Simulation summary

Compound, Space group, Method, Calculated energy band gap [eV]
CsTiF5, Immm, DFT-r2SCAN, 4.81
K2AuBr2Cl2, Fmmm, DFT-HSE06, 1.32
Ca2AgN, Cmcm, DFT-HSE06, 0.00
Li2MnCrF6, P1, DFT-HSE06, 3.99
C16H17N3O3, P-1, DFT-HSE06, 4.53
Cs2SnF6, P-3m1, DFT-HSE06, 8.05
Sr2Ti2O5, P4/mmm, DFT-HSE06, 0.00
Ba6Au5P, Immm, DFT-r2SCAN, 0.00
K2P, R-3m, DFT-HSE06, 0.69
BaYbCdSbP, Cmc2_1, DFT-HSE06, 0.59
YCoZnGe2, Pmma, DFT-HSE06, 0.00
Gd2Ge2O7, P4_12_12, DFT-HSE06, 5.67